DFT results

compound  case  theory  remark  IAO-derived net atomic charge q(O) in the ground state [e]
a-HfO2 on monolayer WS2  O atom (bonded to 3 Hf at 2.00 to 2.30 Å; 3.5 Å from the defect's centre; 6.7 Å into the amorphous HfO2 from the interface) at an O vacancy (charge +2; 6.2 Å into the amorphous HfO2 from the interface) in a stack  HSE06 on HSE06+D3(BJ) geometries  one small model of the interface; includes a wider rearrangement of the stack  -0.75
amorphous Al2O3 capped with amorphous HfO2  O atom (bonded to 3 Al at 1.79 to 1.91 Å; 2.5 Å from the defect's centre; 2.8 Å into the amorphous Al2O3 from the interface) at an O vacancy (charge 0; 3.1 Å into the amorphous Al2O3 from the interface) in a stack  HSE06  one small model of the interface  -0.89
HfO2/SiO2 on (001) Si0.5Ge0.5 coherently strained to silicon  O atom (bonded to 2 Si at 1.60 Å with an angle of 158°; 4.2 Å from the defect's centre; 3.0 Å into the amorphous SiO2 from the SiO2/HfO2 interface nearest the channel's upper face) at a Si dangling bond (backed by two Si and one Ge) with added F (charge 0; 0.2 Å into the amorphous SiO2 from the Si0.5Ge0.5/SiO2 interface at the channel's upper face) in a stack  HSE06  one small model of the interface; the alloy is an ordered stand-in  -0.92
amorphous InGaZnO4 capped with amorphous SiO2  O atom (bonded to 1 Ga at 1.82 Å and 2 Zn at 2.00 to 2.05 Å; 2.6 Å from the defect's centre; 6.8 Å into the amorphous InGaZnO4 from the interface) at W on Ga's site with added H (charge +3; spin moment 1 μB; 6.8 Å into the amorphous InGaZnO4 from the interface) in a stack  HSE06  one small model of the interface; includes a wider rearrangement of the stack; an unsure alignment  -1.06
nitrogen-containing SiO2 on the (001) surface of silicon  O atom (bonded to 2 Si at 1.59 to 1.71 Å with an angle of 144°; 3.0 Å from the defect's centre; 1.6 Å into the amorphous SiO2 from the interface) at a regular Si-Si bond with added N (charge -1; 1.0 Å into the Si from the interface) in a stack  HSE06  one small model of the interface  -0.91
monoclinic HfO2(001)/amorphous SiO2 stack  O atom (bonded to 1 H at 0.98 Å and 2 Hf at 2.04 to 2.17 Å; bonded to the added H; 0.7 Å into the monoclinic HfO2 from the interface) at interstitial H (charge +1; 0.2 Å into the monoclinic HfO2 from the interface) in a stack  HSE06  one small model of the interface  -0.74
SiO2 on Si0.75Ge0.25(110) strained to Si  O atom (bonded to 1 P at 1.59 Å and 1 Si at 1.60 Å with an angle of 159°; bonded to the added P; 3.9 Å into the amorphous SiO2 from the interface) at a Si dangling bond (backed by three O) with P in place of the Si (charge 0; 4.3 Å into the amorphous SiO2 from the interface) in a stack  HSE06  one small model of the interface  -0.88
amorphous In2O3 capped with amorphous HfO2  O atom (bonded to 3 Hf at 2.06 to 2.40 Å; 1.9 Å from the defect's centre; 1.6 Å into the amorphous HfO2 from the interface) at an O vacancy (charge +2; at the interface) in a stack  HSE06  one small model of the interface; includes a wider rearrangement of the stack  -0.82